crystal  symmetry  case  method  result
MnP-type molybdenum monoarsenide  -  +2% biaxial strain in (001), no Poisson relaxation  r2SCAN meta-GGA  avg. NN distance r$_{NN}$ 2.556 Å; shortest Mo–neighbor distance in the first coordination shell 2.556 Å; maximum first-shell Mo–neighbour separation r$_{max}$ 2.726 Å
Mg3Pt3Zn2  Immm  +1.5% biaxial strain in the (001) plane, other dimensions held  r2SCAN meta-GGA  avg. NN distance r$_{NN}$ 2.703 Å; shortest Mg–neighbor distance in the first coordination shell 2.747 Å; maximum first-shell Mg–neighbour separation r$_{max}$ 2.932 Å
O3-NaScO$_2$  -  +2.25% [0001]/[1$\bar{1}$00] shear strain  r2SCAN meta-GGA  avg. NN distance r$_{NN}$ 2.192 Å; shortest Sc–neighbor distance in the first coordination shell 2.131 Å; maximum first-shell Sc–neighbour separation r$_{max}$ 2.140 Å
Rb$_2$LaYO$_4$  No. 10  constrained to the K$_2$LaYO$_4$ lattice  HSE06 hybrid DFT  avg. NN distance r$_{NN}$ 2.451 Å; ⟨d⟩ from the Rb site to its 6 NNs 2.864 Å
BaSrAg$_2$Au$_2$Sn$_2$Se$_8$  No. 3  +2% biaxial strain in (001), no Poisson relaxation  HSE06 hybrid DFT  avg. NN distance r$_{NN}$ 2.612 Å; shortest Se–neighbor distance in the first coordination shell 2.454 Å; maximum first-shell Se–neighbour separation r$_{max}$ 2.572 Å
La$_2$Au$_6$Al  No. 164  uniaxially strained by +1.6% along [0001], zero transverse strain  r2SCAN meta-GGA  avg. NN distance r$_{NN}$ 2.753 Å; shortest Au–neighbor distance in the first coordination shell 2.626 Å; maximum first-shell Au–neighbour separation r$_{max}$ 3.411 Å
Pb$_6$CdSnSe$_8$  No. 10  uniaxially strained by -1.5% along [100], zero transverse strain  HSE06 hybrid DFT  avg. NN distance r$_{NN}$ 2.967 Å; shortest Se–neighbor distance in the first coordination shell 2.868 Å; maximum first-shell Se–neighbour separation r$_{max}$ 3.150 Å
C15 CaPt$_2$  No. 227  constrained to the CaRh$_2$ lattice  r2SCAN meta-GGA  avg. NN distance r$_{NN}$ 2.809 Å; ⟨d⟩ from the Pt site to its 6 NNs 2.656 Å